Mn5FePt2Ni8 (P-1) by HSE06 hybrid DFT (remark: doubtful: it includes the strain energy of another functional's geometry) => mixing energy relative to Fe₃PtNi₄ and Mn₃PtNi₄ in the C2/m structure 41.41 meV/atom
O₈Ru₃Sr₂ (C2/m, monoclinic), V(Ru)⁰ (site 2 of 2), 26-atom supercell, elemental reference states by r2SCAN+rVV10 (remark: doubtful: it includes the strain energy of another functional's geometry) => defect formation energy 1.81 eV
NbO₅V (P1̄, triclinic) by r2SCAN meta-GGA => crystal density 4.093 g/cc, mean distance to the closest neighbouring atom 1.748 angstrom, length of lattice vector a 5.440 angstrom, lattice parameter b 5.441 angstrom, cell length c 6.424 angstrom, average distance d_avg from Nb to the 6 nearest atoms 2.026 angstrom
Fe4Co3Ni (Pmmm), neutral Co vacancy (8-fold site), 32-atom cell by PBEsol+DMFT => max. long-lived d moment (PM state) 2.401 Bohr magnetons, largest equal-time local magnetic moment of any d shell 2.680 Bohr magnetons
Co₃FeNi₈ (P3̄1m, trigonal) by DFT (PBEsol) => electronic density of states near the Fermi level (within about 0.4 eV) 1.122 states/eV per atom, spin polarization around the Fermi energy -62.35 %, largest local magnetic moment (spin contribution) 2.732 Bohr magnetons
Cu₂KNaTe₂ (112̄0) (P3̄m1, trigonal), film thickness 11.0 Å by r2SCAN meta-GGA => EA 2.58 eV
K₂Rh₂S₃Se (Cm, monoclinic) by DFT (PBEsol) => bulk modulus 68 GPa
Al₂Cu₈NiRu (P3m1, trigonal), V(Al)⁰ (next to 8 Cu), simulation box of 36 atoms by HSE06 hybrid DFT => electronic density of states near the Fermi level (within about 0.4 eV) 0.335 states/eV per atom
AgMo₉Pt₂ (P2/m, monoclinic), Pt(Mo)⁰ (site 1 of 4), 24-atom supercell, elemental reference states by r2SCAN+D3(BJ) => defect formation energy -0.73 eV
chalcopyrite AgAlS2 (I-42d) by RS-DDH => calculated maximum bandgap in the neighbourhood of the Fermi energy 3.447 eV, calculated HOMO-LUMO energy gap ΔE_HL 3.447 eV; vs expt.: band gap = 3.13 eV (chalcopyrite)
MnO₆Pd₂ (P3̄1m, trigonal), nanosheet, 2 layers thick by HSE06 hybrid DFT => magnetic moment 0.33 μ_B/atom
Nb₈Ta, thin film exposing the (100) face, ~10 Å thick by DFT (PBEsol) => electronic density of states near the Fermi level (within about 0.2 eV) 0.954 states/eV per atom
As₃Ca₃Mg₆PSb₂ (P31m, trigonal) by HLE17 => m_e* 0.44 m₀
AgCu₁₀Pt (I4/mmm, tetragonal) by DFT (PBEsol) => electronic density of states near the Fermi level (within about 0.4 eV) 0.286 states/eV per atom, G_VRH 50.51 GPa, Young's modulus (Voigt–Reuss–Hill average) 138.0 GPa, maximum phonon frequency at Γ (simulation cell) 252.2 cm⁻¹, mixing energy relative to AgCu₅ and PtCu₅ in the P4/mmm structure -0.044 meV/atom, Poisson's ratio (Hill) 0.366
OZr₂, thin film exposing the (010) face, ~8 Å thick, outermost Zr replaced by Ti by DFT (PBEsol) => magnetic moment 0.39 μ_B/atom
Y2PdGa (Fm-3m), (110) surface, 5.0 Å film by DFT-LDA => surface energy 1.15 J m⁻²